Compound  Symmetry  Case  Functional  Maximum phonon energy [meV]
Mg-Ni-Ga compound MgNiGa2  Cmcm  -  DFT (r2SCAN)  35
LN-type zinc metastannate  -  conduction electrons  PBEsol on HSE06 bands  87